* CaZn3Ge2 (C2/m), (100) surface, 7.2 Å film: PBEsol workfunction 3.83 eV
* Ba2AgO4 (I4/mmm), (100) surface, 10.3 Å film: HSE06 (remark: doubtful) workfunction 4.59 eV
* Zr3Zn4In2 (C2/m), (001)-oriented surface, 14.7 Å thick film: HSE06 workfunction 4.10 eV
* MnAlB (C2/m), (010)-oriented surface, 7.3 Å thick film: r2SCAN workfunction 4.60 eV
* HfTaSe2Te2 (C2/m), two-dimensional structure, 2 layers thick: MS-B86bl workfunction 4.38 eV
* Mg5NiZn4 (P4/mmm), (110)-oriented surface, 9.0 Å thick film: PBEsol (remark: doubtful: the cells may differ in a second way, such as a distortion that only some of them made, so their differences needn't come from the stated change) workfunction 3.86 eV
* TiGa (I4_1/amd), (001)-oriented surface, 4.8 Å thick film: PBEsol workfunction 4.07 eV
* ruthenium oxide (RuO2) (C2/m), (110)-oriented surface, 9.0 Å thick film: LDA workfunction 5.03 eV [measured: RuO2 (tetragonal, P42/mnm): work function 5.2 eV]
* MoAl2 (Cmcm), (001)-oriented surface, 9.2 Å thick film: LDA workfunction 4.55 eV
* TiRu3Al2, (010) thin film, ~13 Å slab cut parallel to {110} of the cubic parent structure, with Ga occupying the outermost Al sites: LDA workfunction 4.92 eV
* Hf2PtAu (P2_1/m), (100)-oriented surface, 10.2 Å thick film: PBEsol workfunction 3.87 eV
* SrIn5 (Cmmm), (100) surface, 9.4 Å film: PBEsol workfunction 3.70 eV
* Au5Ag4Zn4 (I4/m), (110)-oriented surface, 21.3 Å thick film: PBEsol workfunction 4.18 eV
* YSc4 (I4/m), (110) surface, 15.5 Å film: HSE06 workfunction 3.10 eV
* HfV2SnS8 (Pm), two-dimensional structure, thickness 1 layer: r²SCAN+D3(BJ) workfunction 6.33 eV
* Cu2Zn3 (Fdd2), (100)-oriented surface, 8.7 Å thick film: BEEF-vdW workfunction 4.70 eV
* ThIrAl (P-62m), (10-10)-oriented surface, 6.2 Å thick film: PBEsol workfunction 2.89 eV
* TiZnBi, (001) thin film, ~14 Å slab cut parallel to {001} of the tetragonal parent structure, with As occupying the outermost Bi sites: PBEsol workfunction 4.03 eV
* Ba2N2At (C2/c), (010)-oriented surface, 6.6 Å thick film: rev-vdW-DF2 workfunction 2.29 eV
* Au5Zn2Al2 (C2/m), (001)-oriented surface, 10.4 Å thick film: PBEsol workfunction 4.58 eV
* FeIr3Zn2 (Cmmm), (010)-oriented surface, 12.7 Å thick film: HSE06 workfunction 4.86 eV
* MgY4Zn2Al (R-3m), (10-10)-oriented surface, 4.4 Å thick film: HSEsol workfunction 3.31 eV
* Ti3Ni2Si4 (C2/m), (001)-oriented surface, 20.4 Å thick film: LDA workfunction 4.09 eV
* Cu2Al (Cmcm), (001)-oriented surface, 6.4 Å thick film: r2SCAN workfunction 4.70 eV